Computed values

Calculations on orthorhombic CsAgCl₂ with r2SCAN yield a mass density of 4.30 g cm⁻³, an energy relative to the most stable decomposition products of -4 meV per atom and a crystal binding energy relative to isolated atoms of 3.01 eV atom⁻¹.
Calculations on BaLaCrS4 (I4mm) with r2SCAN+rVV10 yield a theoretical E_gap of 1.40 eV.
With r2SCAN, we obtain for BCN (No. 156) a cell volume per atom of 5.8 Å³/atom.
Calculations on MgRh₆BeP₃ (No. 187) with r2SCAN yield a ΔE_f of -0.74 eV atom⁻¹.
Calculations on MgAgAs-type DyPdSb with r2SCAN (remark: 4f moments left out) yield a magnetization M of 0.00 μB per atom.
Calculations on RuRhAs₂ (No. 31) with r2SCAN with the coupling to phonons yield a γ (r2SCAN) of 3.50 mJ/(mol K²).
Calculations on CsCaH₃ (No. 194) with r2SCAN yield a cell volume per atom of 24.1 Å³/atom.
With PBEsol, we obtain for CsPd₂As₂ (No. 12) a line resistivity at 8 nm linewidth and 300 K (square cross-section) of 35.5 micro-ohm cm.